monoclinic Bi₂O₂Se₃Sr₂ (C2/m, #12), at 300 K by r2SCAN => phonon frequency below which 50% of the heat is carried 42 cm-1, phonon frequency below which 90% of the heat is carried 318 cm-1
monoclinic BLiO₃Sr (P2₁/c, #14) by r2SCAN => frequency of the most intense IR-active phonon 1228 cm-1, absolute infrared intensity of the most intense band 1176 km/mol, total IR intensity 3804 km/mol, highest longitudinal-optic (LO) polar mode frequency 1366 cm-1
NH4LiBeF4 (Pna21) by r2SCAN => stiffness coefficient c44 14.8 GPa, stiffness coefficient c55 14.8 GPa, stiffness coefficient c66 20.6 GPa
Cd3AsI2Br (Pm) by r²SCAN+rVV10 => mean phonon frequency ⟨ω⟩ for Cd atoms 92 cm-1, mean phonon frequency ⟨ω⟩ for As atoms 174 cm-1, mean phonon frequency ⟨ω⟩ for I atoms 73 cm-1, mean phonon frequency ⟨ω⟩ for Br atoms 91 cm-1
orthorhombic titanium copper oxide (Ti₃CuO) (Cmcm, #63) by r2SCAN => Drude plasma frequency in the a direction 4.0 eV, plasma frequency along the b axis 1.8 eV, plasma energy along the c axis 2.2 eV
hexagonal sodium calcium indium phosphide (Na₃Ca₃InP₄) (P6₃mc, #186) by r2SCAN => mean Na on-site force constant 38 N/m, mean Ca on-site force constant 66 N/m, mean In on-site force constant 163 N/m, mean P on-site force constant 97 N/m
Gd2OS2 (P21/c) by r2SCAN => mean phonon frequency ⟨ω⟩ for Gd atoms 120 cm-1, mean phonon frequency ⟨ω⟩ for O atoms 396 cm-1, mean phonon frequency ⟨ω⟩ for S atoms 226 cm-1
hexagonal barium molybdenum selenide (BaMo₃Se₃) (P6₃/m, #176) by r2SCAN => Ba c-axis RMS displacement at 298 K 0.101 Å, rms thermal displacement of Ba atoms normal to the c axis at 298 K 0.113 Å, Mo c-axis RMS displacement at 298 K 0.059 Å, rms thermal displacement of Mo atoms normal to the c axis at 298 K 0.073 Å, Se c-axis RMS displacement at 298 K 0.084 Å, rms thermal displacement of Se atoms normal to the c axis at 298 K 0.092 Å
rhombohedral zinc aluminum oxide (ZnAl₁₀O₁₆) (R3m, #160) by r2SCAN => frequency-pressure slope of the highest phonon mode 4.4 cm-1/GPa, Grüneisen parameter γi of the highest-wavenumber mode 1.04, smallest Gruneisen parameter of phonon modes at 50 cm-1 and above 0.16, bulk modulus B 212 GPa
triclinic Al₉B₂CrO₁₈ (P1, #1) by r²SCAN+U and HSE06 => largest squared electromechanical coupling factor for thickness-shear vibration 0.4 %, maximum e31,f of a clamped film 0.18 C m⁻², maximum thin-film energy harvesting figure of merit 0.51 GPa
cubic strontium germanide (Sr₂Ge) (Fm3̄m, #225) by r2SCAN => vibrational contribution to the free energy at 50 K 18 meV/atom, vibrational contribution to the free energy at 100 K 11 meV/atom, vibrational contribution to the free energy at 200 K -18 meV/atom, vibrational contribution to the free energy at 298 K -58 meV/atom, vibrational contribution to the free energy at 600 K -226 meV/atom, vibrational contribution to the free energy at 1000 K -510 meV/atom
rhombohedral Ag₆O₆Te (R3̄, #148), p-type carriers by r²SCAN+SOC (remark: The undoped crystal's own electrons and holes change the coefficient by 10 μV/K or more up to 10¹⁹ per cm³ at 600 K and up to 10²⁰ at 900 K, and the second set's often at heavier doping and lower temperature too. Those values, of which some even have their sign reversed, hang on the gap, and on giving electrons and holes the same relaxation time. r2SCAN usually makes a gap too narrow. HSE06 gives these bands a gap of 1.20 eV) => S at carrier concentration 1e+18 cm⁻³ and T = 300 K 722 μV/K, S at carrier concentration 1e+19 cm⁻³ and T = 300 K 526 μV/K, S at carrier concentration 1e+20 cm⁻³ and T = 300 K 329 μV/K, S at carrier concentration 1e+21 cm⁻³ and T = 300 K 137 μV/K
Sr2MnAlO5 (Ima2), at 600 K by r²SCAN+U => lattice thermal conductivity 1.8 W/(m·K), lattice thermal conductivity without isotope scattering 1.8 W/(m·K), polycrystalline lattice thermal conductivity (100 nm grain size) 1.7 W/(m·K), lattice thermal diffusivity (D_lat) 0.63 mm²/s, isochoric heat capacity Cv 2.94 MJ/(m³ K), anharmonic phonon line width in % of frequency (heat-capacity-weighted average) 7.5
orthorhombic lithium oxide (Li₂O) (Pnma, #62) by r2SCAN => root-mean-square displacement of Li along one axis at 0 K 0.082 Å, root-mean-square displacement of O along one axis at 0 K 0.058 Å
cubic CaMgNi₄ intermetallic (F4̄3m, #216) by r2SCAN (remark: without LO-TO splitting) => highest Γ-point phonon frequency 284 cm-1
monoclinic FH₃KO₃P (P2₁/c, #14), mobile electrons by r²SCAN+SOC => S at carrier concentration 1e+18 cm⁻³ and T = 300 K -658 μV/K, S at carrier concentration 1e+19 cm⁻³ and T = 300 K -460 μV/K, S at carrier concentration 1e+20 cm⁻³ and T = 300 K -263 μV/K, S at carrier concentration 1e+21 cm⁻³ and T = 300 K -87 μV/K
triclinic Ba₃N₈O₈Si₈Sr (P1, #1) by r2SCAN (remark: without LO-TO splitting) => highest Γ-point phonon frequency 1085 cm-1
Sc3PtAl3Ge2 (P-62m) by r2SCAN => high-energy cut-off of the phonon spectrum 47 meV
rhombohedral strontium nickel oxide (Sr₃Ni₂O₆) (R3̄c, #167) by r²SCAN+U => local magnetic moment on O 0.05 μ_B
zeta-Mn₂N, at 300 K by r2SCAN (remark: These force constants put the top of the spectrum at 523 cm⁻¹, where frozen waves give 577, so the fit is doubtful) => median mean free path of heat carriers 30 nm, thermal-conductivity-weighted median phonon group velocity 2.9 km s⁻¹, median phonon lifetime (heat-carrying modes) 12 ps
alpha-NaFeO2 (R-3m) by r²SCAN+U (remark: without LO-TO splitting) => highest Γ-point phonon frequency 550 cm-1
Ga3AlO6 (R-3), at 300 K by r2SCAN => phonon frequency below which 50% of the heat is carried 94 cm-1, phonon frequency below which 90% of the heat is carried 182 cm-1
orthorhombic CuPPtS₂ (Cmc2₁, #36), p-type carriers by HSE06+SOC => S at carrier concentration 1e+18 cm⁻³ and T = 600 K 494 μV/K, S at carrier concentration 1e+19 cm⁻³ and T = 600 K 302 μV/K, S at carrier concentration 1e+20 cm⁻³ and T = 600 K 127 μV/K, S at carrier concentration 1e+21 cm⁻³ and T = 600 K 44 μV/K
RhAsTe (P213) by HSE06+SOC => equilibrium electron-hole pair density of the undoped crystal at 600 K 1.7e+16 per cm³, equilibrium electron-hole pair density of the undoped crystal at 900 K 7.6e+17 per cm³
trigonal lithium terbium copper phosphide (LiTbCu₂P₂) (P3̄m1, #164) by r2SCAN => phonon energy ħω below which 50% of the resistivity ρ(77 K) arises 12 meV
hexagonal SmMgTl intermetallic (P6̄2m, #189), mobile electrons by r²SCAN+SOC (remark: The undoped crystal's own electrons and holes change the coefficient by 10 μV/K or more up to 10²⁰ per cm³ at 300 K, up to 10²¹ at 600 K and up to 10²¹ at 900 K, and the second set's often at heavier doping and lower temperature too. Those values hang on the overlap, and on giving electrons and holes the same relaxation time. r2SCAN can close a real gap. In the DFT code and without spin-orbit coupling, HSE06 gives these bands no gap) => S at carrier concentration 1e+18 cm⁻³ and T = 300 K -41 μV/K, S at carrier concentration 1e+19 cm⁻³ and T = 300 K -41 μV/K, S at carrier concentration 1e+20 cm⁻³ and T = 300 K -41 μV/K, S at carrier concentration 1e+21 cm⁻³ and T = 300 K -38 μV/K
triclinic ClO₄TmW (P1̄, #2) by r2SCAN => rms displacement of Tm along the a axis at 298 K 0.079 Å, square root of the b-axis mean-square displacement of Tm at 298 K 0.078 Å, Tm c-axis RMS displacement at 298 K 0.086 Å, rms displacement of W along the a axis at 298 K 0.081 Å, square root of the b-axis mean-square displacement of W at 298 K 0.072 Å, W c-axis RMS displacement at 298 K 0.082 Å
monoclinic iron niobium telluride (FeNbTe₃) (P2₁/m, #11) by r²SCAN+rVV10 => rms displacement of Fe along the a axis at 298 K 0.105 Å, square root of the b-axis mean-square displacement of Fe at 298 K 0.100 Å, Fe c-axis RMS displacement at 298 K 0.094 Å, rms displacement of Nb along the a axis at 298 K 0.094 Å, square root of the b-axis mean-square displacement of Nb at 298 K 0.083 Å, Nb c-axis RMS displacement at 298 K 0.085 Å
orthorhombic sodium magnesium chloride (Na₂MgCl₄) (Pbam, #55) by r2SCAN => maximum phonon wavenumber 358 cm-1, highest zone-center longitudinal optical phonon frequency 358 cm-1, phonon band centre 164 cm-1, Debye characteristic temperature from the first moment of the phonon spectrum 315 K, maximum phonon gap 0 cm-1, ZPVE 30.5 meV/atom
rhombohedral CsGa₇ intermetallic (R3̄m, #166) by HSE06+SOC => ratio of a-axis electrical conductivity to relaxation time at room temperature without doping 190 ×10¹⁸ per Ω m s, ratio of a-axis electrical conductivity to relaxation time at 600 K without doping 180 ×10¹⁸ per Ω m s, ratio of a-axis electrical conductivity to relaxation time at 900 K without doping 170 ×10¹⁸ per Ω m s, undoped conductivity σ along lattice vector c divided by scattering time τ at room temperature 23 ×10¹⁸ per Ω m s, undoped conductivity σ along lattice vector c divided by scattering time τ at 600 K 19 ×10¹⁸ per Ω m s, undoped conductivity σ along lattice vector c divided by scattering time τ at 900 K 17 ×10¹⁸ per Ω m s
full-Heusler Fe2TiGe (Fm-3m) by r2SCAN (remark: without LO-TO splitting) => highest Γ-point phonon frequency 306 cm-1
trigonal lithium chromium sulfide (LiCrS₂) (P3̄m1, #164), at 600 K by r2SCAN => κL ∥ a (within one 100 nm grain) 5.1 W/(m·K), lattice thermal conductivity κL of an individual 100 nm crystallite along the b axis 5.1 W/(m·K), lattice contribution to the thermal conductivity along c within one grain of size 100 nm 1.1 W/(m·K)